{"formula": "Ba2F8Ga", "sg": "P-1, no. 2", "xc": "r2SCAN meta-GGA", "highest mode slope [cm-1/GPa]": 4.9, "highest mode Gruneisen parameter": 0.49, "least Gruneisen parameter of modes from 50 cm-1": 0.35, "bulk modulus [GPa]": 53}
{"formula": "Y2Se3", "sg": "Fddd", "xc": "r²SCAN+rVV10", "highest mode slope [cm-1/GPa]": 4.0, "highest mode Gruneisen parameter": 0.78, "least Gruneisen parameter of modes from 50 cm-1": 0.2, "bulk modulus [GPa]": 46}